First-principles data

With LAK, we obtain for HfRh2Al5 in I4/mmm an electronic DOS in a window of about ±0.4 eV centered on the Fermi energy of 0.354 states/eV per atom. Calculations on V_Ga× in Mg₅In₂Ga in C2/m, No. 12 (32-atom simulation cell) with r2SCAN meta-GGA yield an electronic DOS in a window of about ±0.4 eV centered on the Fermi energy of 0.372 states/eV per atom. Calculations on Sr₂CaIr in Pnma, No. 62 with MS-B86bl yield an electronic DOS in a window of about ±0.4 eV centered on the Fermi energy of 0.540 states/eV per atom. Calculations on In₃Bi₃S₈ in R-3m, No. 166 with r2SCAN meta-GGA yield an electronic DOS in a window of about ±0.4 eV centered on the Fermi energy of 0.229 states/eV per atom. With DFT-LDA, we obtain for Heᵢ× in YRhAl₅ in P4/mmm, No. 123 (56-atom simulation cell) (remark: doubtful) an electronic DOS in a window of about ±0.4 eV centered on the Fermi energy of 0.250 states/eV per atom. With GGA-PBEsol, we obtain for HfZr₂MoN₄ in P3m1, No. 156 an electronic DOS in a window of about ±0.4 eV centered on the Fermi energy of 0.512 states/eV per atom. With TPSS, we obtain for Si_Ga in AuGa in Pnma, No. 62 (Si doping level: 25%) an electronic DOS in a window of about ±0.4 eV centered on the Fermi energy of 0.290 states/eV per atom. Calculations on V_Mg× in MgPt₅Ag₂ in C2/m, No. 12 (32-atom simulation cell) with HSE06 hybrid DFT yield an electronic DOS in a window of about ±0.4 eV centered on the Fermi energy of 0.471 states/eV per atom. Calculations on Ni_Zn (12-fold site) in TiZn₂ Laves phase (sublattice concentration 1/24) with r2SCAN meta-GGA yield an electronic DOS in a window of about ±0.4 eV centered on the Fermi energy of 0.469 states/eV per atom, a degree of spin polarisation around E_F of -1.24 %, a total magnetic moment per cell of 16.75 Bohr magnetons and a highest spin moment of any atom of 1.243 Bohr magnetons. Calculations on Te_Bi (next to 3 Al and 1 Ga) in GaAlBi₂ in R3m, No. 160 (sublattice concentration 1/14) with DFT-LDA yield an electronic DOS in a window of about ±0.4 eV centered on the Fermi energy of 0.137 states/eV per atom. With HSE06+D3(BJ), we obtain for a neutral S vacancy (next to 2 Mo and 1 Ti) in TiMo3S6Se2 in Pmm2 (24-atom cell) an electronic DOS in a window of about ±0.4 eV centered on the Fermi energy of 0.110 states/eV per atom. With HSE12, we obtain for V_Pb× in La₅Pb₃Se in P6₃/mcm, No. 193 (36-atom simulation cell) an electronic DOS in a window of about ±0.4 eV centered on the Fermi energy of 0.595 states/eV per atom.